DFT results

Within PET-OMAD-S (machine-learned potential), As4Be2PbSn (space group I-4) (remark: without LO-TO splitting) is found to have a highest zone-center phonon frequency of 542 cm-1.